Simulation summary

HISS gives one added water molecule (whole or as two hydroxyls) in amorphous Ga-Zn oxide (Ga:Zn = 2:1) (at a site beside a void where it rests at charge 0 as two hydroxyls, with O bonded to Zn at 1.98 Å, Zn at 2.31 Å, and O bonded to Ga at 1.91 Å, Zn at 1.98 Å, Fermi level at the conduction band minimum, against water vapour) (remark: a learned potential made the glass; not checked against measurements, and a related check on crystals missed; without dispersion; one site in one model; includes a lasting rearrangement of the glass) a defect formation energy E^f[X^q] for q = 0 of -0.38 eV.

HSE06 on r2SCAN geometries predicts that an O atom (bonded to 1 In, 1 Ga and 1 Zn; 2.38 Å from the defect) at interstitial H (charge -1; as a hydroxyl; nearest metals Zn at 2.3 Å, Zn at 2.5 Å, Ga at 2.6 Å, Zn at 2.6 Å and Ga at 2.7 Å) in amorphous InGaZnO4 (remark: such values missed their lab check; a learned potential made the glass; metals trap two of the electrons, and in HSE06 such forms are almost never as stable as charge +1) has a C_Q(¹⁷O) of 4.34 MHz.

LAK on r2SCAN geometries gives a Ga atom (neighbours O at 1.83, 1.85, 1.85 and 1.86 Å; nearest metal Zn at 3.05 Å; 4.88 Å from the defect) at an O vacancy (charge +1; the missing O was bonded to 3 Ga; nearest metals Ga at 1.8 Å, Ga at 2.0 Å, Ga at 2.1 Å, Zn at 3.3 Å and Zn at 3.6 Å) in amorphous Ga-Zn-O with Ga:Zn = 1:1 (remark: a learned potential made the glass; this form is never the stable one in HSE06) a site-projected s spin magnetisation (PAW sphere) of 0.003 electrons, a p component of the local spin magnetization in the PAW sphere of 0.003 electrons and an on-site d spin population (PAW sphere) of 0.002 electrons.

r2SCAN+rVV10 gives fluorinated wurtzite ZnO(0001) (5.6 bridging F/nm²) after adsorption of 1.8 HF/nm² (1.08 nm² cell) (remark: a rebuilt layer, which a real surface needn't reach; the polar slab has an unscreened field) an avg. Bader partial charge, added H on 1 O of 0.58 e and an average H-O distance for added H with 1 bonded O neighbors of 0.962 Å.